Task: estimate the DFT-PBEsol result for Li2GeMoO6 in R-3, #148 (+4.5% [11-20]/[1-100] shear strain).
Answer: average distance from each atom to its closest neighbor 1.899 angstrom, shortest O nearest-neighbour distance 1.868 angstrom and longest O–neighbour distance in the first coordination sphere 1.992 angstrom

Q: What does PBE+D3(BJ) give for YBiTe2 in P3m1, #156 (+3.6% [1-100]/[0001] shear strain)?
A: The average distance from each atom to its closest neighbor is 3.032 angstrom, the shortest Te nearest-neighbour distance is 2.961 angstrom and the longest Te–neighbour distance in the first coordination sphere is 3.365 angstrom.

Task: estimate the DFT-PBE result for a sheet of Cd2SnBr6 (on the lattice of Mg2SnBr6).
Answer: average distance from each atom to its closest neighbor 2.828 angstrom, thickness t measured between outermost atomic centres 3.476 angstrom and average Cd-site bond length (6 nearest neighbors) 2.810 angstrom

Task: estimate the DFT-r2SCAN result for PtAu in P-6m2, #187 (+1% axial strain along [0001] at fixed cross-section).
Answer: average distance from each atom to its closest neighbor 2.803 angstrom, shortest Au nearest-neighbour distance 2.803 angstrom and longest Au–neighbour distance in the first coordination sphere 2.927 angstrom

Task: estimate the DFT-PBE result for ScAl3O6 in Cm, #8 (+1% biaxial strain in (100), no Poisson relaxation).
Answer: average distance from each atom to its closest neighbor 1.882 angstrom, shortest Al nearest-neighbour distance 1.773 angstrom and longest Al–neighbour distance in the first coordination sphere 2.216 angstrom

Q: What does DFT-r2SCAN give for WRuIrCo in Pmmm, #47 (constrained to the NbRuIrCo lattice)?
A: The average distance from each atom to its closest neighbor is 2.673 angstrom and the average W-site bond length (12 nearest neighbors) is 2.691 angstrom.

Task: estimate the DFT-PBEsol result for TaVO5 in Pmn21 (on the lattice of TaNbO5).
Answer: average distance from each atom to its closest neighbor 1.820 angstrom and average V-site bond length (6 nearest neighbors) 1.985 angstrom

Q: What does DFT-PBEsol give for TaV3Si3Ge in Pmm2, #25 (constrained to the TaTi3Si3Ge lattice)?
A: The average distance from each atom to its closest neighbor is 2.554 angstrom and the average V-site bond length (12 nearest neighbors) is 2.774 angstrom.

Q: What does DFT-PBE give for CdZrCSe in P3m1 (on the lattice of MgZrCSe)?
A: The average distance from each atom to its closest neighbor is 2.219 angstrom and the average Cd-site bond length (3 nearest neighbors) is 2.310 angstrom.

Q: What does rVV10 give for WZrS2Te2 in P-6m2 (+1.5% biaxial strain in the (0001) plane, other dimensions held)?
A: The average distance from each atom to its closest neighbor is 2.704 angstrom, the shortest S nearest-neighbour distance is 2.628 angstrom and the longest S–neighbour distance in the first coordination sphere is 2.628 angstrom.

Q: What does DFT-PBE give for oldhamite (CaS) (+6.75% [110]/[001] shear strain)?
A: The average distance from each atom to its closest neighbor is 2.859 angstrom, the shortest Ca nearest-neighbour distance is 2.859 angstrom and the longest Ca–neighbour distance in the first coordination sphere is 2.860 angstrom.

Q: What does r2SCAN+D3(BJ) give for BiSeBr in Pnma, #62 (constrained to the BiSBr lattice)?
A: The average distance from each atom to its closest neighbor is 2.834 angstrom and the average Se-site bond length (3 nearest neighbors) is 2.781 angstrom.

Task: estimate the DFT-PBEsol result for MgSnO2 in P4/mmm (on the lattice of MgCoO2).
Answer: average distance from each atom to its closest neighbor 1.957 angstrom and average Sn-site bond length (4 nearest neighbors) 1.837 angstrom

Task: estimate the DFT (LDA) result for a 2D sheet of SnO (remark: doubtful: the cell may not be fully relaxed).
Answer: average distance from each atom to its closest neighbor 2.118 angstrom and shortest O nearest-neighbour distance 2.118 angstrom

Task: estimate the DFT-PBEsol result for InGaN2 in P3m1 (+3.6% shear strain between [0001] and [1-100]).
Answer: average distance from each atom to its closest neighbor 1.991 angstrom, shortest N nearest-neighbour distance 1.923 angstrom and longest N–neighbour distance in the first coordination sphere 2.172 angstrom

Q: What does DFT-PBE give for a 2D sheet of Au2Se2Te?
A: The average distance from each atom to its closest neighbor is 2.689 angstrom, the thickness t measured between outermost atomic centres is 6.088 angstrom, the unit-cell parameter a is 3.922 angstrom and the average Au-site bond length (6 nearest neighbors) is 2.732 angstrom.